Simulation summary

## bcc In
LAK results
density of states within about 0.2 eV of the Fermi energy: 0.495 states/eV per atom
mean Fermi velocity ⟨vF⟩: 14.28 10⁵ m/s